At the rev-vdW-DF2 with HSE06 band edges level, the Mo_Ga defect in monoclinic Ga2O3 (on the 4i site with 4 O neighbours at a mean 1.85 Å, with the pure elements as reservoirs) (remark: not checked against measurements) shows a formation energy with Fermi level in mid gap of 0.45 eV and a most stable charge with Fermi level in mid gap of 2 e. According to ωB97M-V//ωB97X-D3(BJ), the gas-phase dissociation AlEt2⁺ → AlEt⁺ + C2H5 (remark: not checked against measurements) has a dissociation energy at 0 K of 3.07 eV.